r2SCAN gives Tl-substituted ZnO (P63mc, Zn-site dopant fraction 6.25%, dopant concentration 2.6×10²¹ cm⁻³) (periodic impurity array (q = 0), undoped r2SCAN latt. params., site sym. 3m) (remark: not checked against measurements) a mean radius R_1 of the first coordination shell of Tl of 2.208 Å, a minimum nearest-neighbor bond length d_min of Tl of 2.194 Å, a d_max(Tl–NN) of 2.249 Å, a Tl off-center displacement of 0.10 Å and an average bond length of the replaced host atom before doping of 1.973 Å.